Computed values

Compound & System & Functional & Remark & Quadrupole coupling C_Q of ¹⁷O [MHz] \\
\hline
amorphous-phase InGaZnO$_4$ & O atom (bonded to 3 In and 1 Ga; to 2 In and 1 Ga without the defect; 3.96 Å from the defect) at an O vacancy (charge 0; the missing O was bonded to 1 Ga and 2 Zn; nearest metals Ga at 1.5 Å, Zn at 1.5 Å, Zn at 2.2 Å, Ga at 3.2 Å and Ga at 3.6 Å) & LAK on r²SCAN geometries & such values missed their lab check; a learned potential made the glass & 2.80 \\